PET-OMat-S+D3(BJ) (machine-learned potential) gives Sn₃ZrS₈ [P2/m, No. 10] an arithmetic mean of the Voigt and Reuss shear moduli of 22.63 GPa, a VRH Young's modulus of 56.77 GPa and a Poisson's ratio (Voigt–Reuss–Hill average) of 0.255.
TPSS gives SnGeSi₂O₈ [C2, No. 5] (remark: doubtful: it includes the strain energy of another functional's geometry) an energy of mixing ΔE_mix (reference states: GeSiO₄ and SnSiO₄, both in space group C2221) of 1.225 meV atom⁻¹.
DFT (PBE) gives neutral antisite gallium on the copper sublattice in chalcopyrite GaCuSe₂ [I-42d, No. 122] (32-atom cell, from the pure elements) (remark: doubtful: it includes the strain energy of another functional's geometry) an E_f of 1.8 eV.
MACE-MPA-0 (machine-learned potential) gives a neutral vacant niobium site in orthorhombic perovskite NbKO₃ (under -1% of biaxial strain in the (100) plane, 30-atom cell, from the pure elements) an E_f of 12.5 eV.
DFT (PBEsol) gives a neutral vacant oxygen site (site 4 of 6) in Zn₅MgO₆ [P3m1, No. 156] (36-atom cell) an average outward displacement of the defect's nearest neighbors of -0.227 Å and a maximum atomic displacement in the host lattice of 0.311 Å.
DFT (PBE) gives CoMoTa₂ [Fm-3m, No. 225] a lowest zone-centre optic mode frequency (negative when imaginary) of 142.1 cm^-1.
DFT (PBE) predicts that t-ZrO₂ (1 0 0) (3.6 Å film) has an E_vac − E_VBM of 6.3 eV.
DFT (LDA) predicts that a neutral vacant vanadium site in NbTa₂VC₄ [Pmm2, No. 25] (32-atom cell) has a D(E) averaged from about 0.4 eV below to about 0.4 eV above EF of 0.366 states/eV per atom.
HSE06@PBE predicts that ordered AlAs₀.₅Sb₀.₅ [R3m, No. 160] has a computed energy band gap of 1.0 eV.
DFT (LDA) predicts that PtSn₂Se₆ [R-3, No. 148] (remark: doubtful: it includes the strain energy of another functional's geometry) has an E_form of -0.4 eV per atom.
SevenNet-0 (machine-learned potential) predicts that RhPtO4 [Cmmm] has an average volume per atom of 11 A^3/atom.
PET-OMat-S (machine-learned potential) gives neutral antisite tellurium on the molybdenum sublattice in MoTiS₃Te [P3m1, No. 156] (24-atom cell, from the pure elements) (remark: doubtful: it includes the strain energy of another functional's geometry) an E_f of 4.6 eV.
DFT (PBEsol) gives bromine on the selenium site in pyrite-type ZnSe₂ [Pa-3, No. 205] (1 in 16) a net μ_spin per cell of 0.998 μB and a max. atomic spin moment ms of 0.366 μB.
DFT (PBE) predicts that the (110) surface of Rh [Fm-3m] (10.7 Å film) has a D(E) averaged from about 0.2 eV below to about 0.2 eV above EF of 1.589 states/eV per atom.
optB88-vdW predicts that TiHf₂Se₆ [C2/m, No. 12] has an E_form of -1.4 eV per atom.
PBE+D3(BJ) gives ordered WSe₁.₇₅Te₀.₂₅ [Pm, No. 6] a computed max. energy gap near EF of 0.797 eV and a computed electronic gap between occupied and empty levels of 0.797 eV.
DFT (PBEsol) gives SiGe [P-3m1] (remark: doubtful: it includes the strain energy of another functional's geometry) an E_form of 0.0 eV per atom.
DFT (PBE) gives Sn3SiO8 [C2] a hole effective mass (harmonic mean over directions) of 2.174 m₀.
DFT (PBEsol) predicts that AuZr₂ (1 0 1) [I4/mmm, No. 139] (15.7 Å film) has a WF of 3.4 eV.
DFT (PBE) gives ordered In₀.₆Ga₀.₄As (0 1 0) [Cm, No. 8] (8.5 Å film) an electron affinity χ of 4.0 eV.
DFT (r2SCAN) predicts that Nb₂Ta₂Sr₄BaO₁₅ [P3m1, No. 156] (remark: doubtful: the cell and its end members may not have kept one structure) has an energy of mixing ΔE_mix (reference states: Ba₅Ta₂Nb₂O₁₅ and Sr₅Ta₂Nb₂O₁₅, both in space group P-3m1) of -1.774 meV atom⁻¹.
DFT (PBE) gives a neutral vacant germanium site (site 3 of 4) in ordered Sn₀.₁₂₅Si₀.₃₇₅Ge₀.₅ [R3m, No. 160] (32-atom cell) an average outward displacement of the defect's nearest neighbors of -0.556 Å and a maximum atomic displacement in the host lattice of 2.280 Å.
DFT (PBEsol) predicts that Cu (1 1 1) [Fm-3m, No. 225] (12.6 Å film) has a surface energy σ of 2.0 J/m^2. In the lab, Cu (Fm-3m) shows a mean surface energy of 1.78 J/m².
DFT (PBEsol) gives a (110) film of TaC (about 9 Å thick) a D(E) averaged from about 0.2 eV below to about 0.2 eV above EF of 0.368 states/eV per atom.
PET-OMat-S (machine-learned potential) predicts that the neutral lithium interstitial in CuAgMg₂Sb₂ [R3m, No. 160] (24-atom cell, from the pure elements) has an E_f of -0.1 eV.
DFT (PBE) predicts that ordered Sc₀.₆Al₀.₄N (1 0 0) [C2/m, No. 12] (8.8 Å film) has an electron affinity χ of 2.7 eV.
MACE-MPA-0 (machine-learned potential) gives NbTaTi₂Sr₄O₁₂ [I4/mmm, No. 139] an E_form of -3.2 eV per atom.
DFT (PBE) predicts that ordered Sc₀.₈In₀.₂N (0 1 0) [Immm, No. 71] (9.1 Å film) has an average distance from each atom to its closest neighbor of 2.221 Å, a film thickness (nucleus to nucleus) of 6.925 Å and a shortest interatomic distance d_min of 2.180 Å.
DFT (LDA) predicts that Nb₈C₃N₃ [C222, No. 21] has an average volume per atom of 12 A^3/atom.
DFT (LDA) predicts that the (111) surface of AuCu3-type ScIn3 [Pm-3m] (5.1 Å film) (remark: doubtful: it includes the strain energy of another functional's geometry) has a surface energy σ of 0.9 J/m^2.
DFT (LDA) gives Ru₂CaSrO₆ [I-42m, No. 121] (remark: doubtful: it includes the strain energy of another functional's geometry) an E_form of -2.4 eV per atom.
vdW-DF-cx predicts that iron on the molybdenum site (site 3 of 4) in ordered MoS₁.₂₅Se₀.₇₅ [P3m1, No. 156] (25% Fe) (remark: doubtful: the moment doesn't fit the electron count, so bands are partly filled on this k-mesh) has a computed electronic gap between occupied and empty levels of 0.000 eV.